Computed values

Crystal  Case  Method  Remark  Lower limit of log10 of the uptake rate on TaN(100) over that on SiO2 (250 °C)  Lower limit of log10 of the uptake rate on TaN(100) over that on SiO2 (400 °C)  Lower limit of log10 of the uptake rate on TaN(100) over that on SiO2 (550 °C)  Upper limit of log10 of the uptake rate on TaN(100) over that on SiO2 (250 °C)  Upper limit of log10 of the uptake rate on TaN(100) over that on SiO2 (400 °C)  Upper limit of log10 of the uptake rate on TaN(100) over that on SiO2 (550 °C)
bare cubic TaN(100), distorted versus amorphous SiO2 with 4.1 OH per nm²  initial uptake of MoO2Br2 with no inhibitor, precursor supplied at 10 Pa  transition-state theory on r2SCAN+rVV10 (no better than guessing on published processes)  this method missed its lab check on sticking probabilities; first steps on ideal surfaces, not a film's selectivity; one patch of a glass that a learned potential made; the limits are for a further step that takes 1 s or no time; the slab has a lower form; this approach missed its lab check on selectivity; uptake on TaN(100) may be too high  2.2  2.8  3.2  4.6  4.7  4.7